| Crystal | Case | Functional | Remark | Enthalpy change of the reaction at 298 K [eV] |
|---|---|---|---|---|
| reaction Mo(N(CH3)2)4(g) + 4 H2(g) → Mo(s) + 2 N2(g) + 8 CH4(g) | - | ωB97M-V with measured sublimation enthalpies | this method missed its lab check | -7.60 |
| the reaction Ru(CH2CHCHCH2)(CO)3(g) + 3/4 CH3CH(CH3)OH(g) → Ru(s) + 3/4 CH3C(CH2)OH(g) + 1/4 CH2CHCHCH2(g) + 3 CH2CO(g) | - | CCSD(T) with measured sublimation enthalpies | - | 3.82 |
| reaction Ir(Me-amd)(CO)2(g) → Ir(s) + CH3NC(CH3)NCH2(g) + 2 CO(g) + 1/2 H2(g) | Me-amd: N,N'-dimethylacetamidinate | ωB97M(2) with measured sublimation enthalpies | the same calculation in ωB97M-V missed its lab check | 2.52 |
| reaction Rh(acac)3(g) + 3/2 H2(g) → Rh(s) + 3 CH3CCH(g) + 3 CH2CO(g) + 3 H2O(g) | acac: acetylacetonate | ωB97M-V with measured sublimation enthalpies | this method missed its lab check | 7.75 |